Computed values

Task: estimate the DFT (r2SCAN) result for diffusion of the Be_{B}-V_{B} complex in zinc-blende BN (path: the lowest for long-range travel, charge -4) (remark: the pair may not be bound; not checked against measurements).
Answer: migration energy E_m at ΔV/V_0 = -1.5% (hydrostatic) 3.539 eV, migration energy E_m at ΔV/V_0 = +1.5% (hydrostatic) 3.473 eV, migration energy at -2% biaxial strain in the (001) plane for the most favorable orientation 3.246 eV, migration energy at +2% biaxial strain in the (001) plane for the most favorable orientation 3.204 eV, lowest migration barrier over all orientations with uniaxial stress along [110] giving -1% strain 3.437 eV and lowest migration barrier over all orientations with uniaxial stress along [110] giving +1% strain 3.409 eV

Task: estimate the DFT (r2SCAN) result for migration of the Ge interstitial in baddeleyite (ZrO2) (path: the lowest for long-range travel within one plane, charge 0) (remark: a rival form or path lies close; not checked against measurements).
Answer: migration energy E_m at ΔV/V_0 = -1.5% (hydrostatic) 2.845 eV, migration energy E_m at ΔV/V_0 = +1.5% (hydrostatic) 2.436 eV, migration energy at -2% biaxial strain in the (001) plane 2.213 eV, migration energy at +2% biaxial strain in the (001) plane 2.933 eV, migration energy at -1% strain under uniaxial stress along [100] 2.653 eV and migration energy at +1% strain under uniaxial stress along [100] 2.620 eV

Q: What does DFT (r2SCAN) give for migration of the Ti interstitial in tetragonal HfSiO4 [I41/amd, No. 141] (path: the lowest for long-range travel along one line, charge +4) (remark: depends on the cell's size; a rival form or path lies close; not checked against measurements)?
A: The migration energy E_m at ΔV/V_0 = -1.5% (hydrostatic) is 1.129 eV, the migration energy E_m at ΔV/V_0 = +1.5% (hydrostatic) is 1.113 eV, the migration energy at -2% biaxial strain in the (001) plane is 1.286 eV, the migration energy at +2% biaxial strain in the (001) plane is 0.980 eV, the lowest migration barrier over all orientations with uniaxial stress along [100] giving -1% strain is 1.128 eV and the lowest migration barrier over all orientations with uniaxial stress along [100] giving +1% strain is 1.064 eV.

Q: What does DFT (PBEsol) give for diffusion of the Zn_{Ag}-V_{Ag} complex in fcc Ag (path: the lowest for long-range travel) (remark: a rival form or path lies close; this method missed its lab check)?
A: The migration energy E_m at ΔV/V_0 = -1.5% (hydrostatic) is 0.606 eV, the migration energy E_m at ΔV/V_0 = +1.5% (hydrostatic) is 0.558 eV, the migration energy at -2% biaxial strain in the (111) plane for the most favorable orientation is 0.574 eV, the migration energy at +2% biaxial strain in the (111) plane for the most favorable orientation is 0.517 eV, the lowest migration barrier over all orientations with uniaxial stress along [100] giving -1% strain is 0.562 eV and the lowest migration barrier over all orientations with uniaxial stress along [100] giving +1% strain is 0.534 eV.